r2SCAN run on InAl(BO3)2 in R-3, rhombohedral finished: direction-averaged CLTE at 300 K (full QHA with r2SCAN) = 5.5 ppm/°C, percentage of the positive CTE contribution offset by negative-Grüneisen modes at 300 K (r2SCAN) = 0.00 %, min. directional CLTE (r2SCAN, 300 K) = 2.9 ppm/°C, r2SCAN linear thermal expansion coefficient (LTEC) along the direction of maximum expansion at 300 K = 10.4 ppm/°C
r2SCAN run on RaAc2O4 in Fd-3m, cubic finished: direction-averaged CLTE at 300 K (full QHA with r2SCAN) = 6.8 ppm/°C, percentage of the positive CTE contribution offset by negative-Grüneisen modes at 300 K (r2SCAN) = 18 %
r2SCAN run on Sc16RuGa6Al9 in Fm-3m, cubic finished: direction-averaged CLTE at 300 K (full QHA with r2SCAN) = 14.1 ppm/°C, percentage of the positive CTE contribution offset by negative-Grüneisen modes at 300 K (r2SCAN) = 0.00 %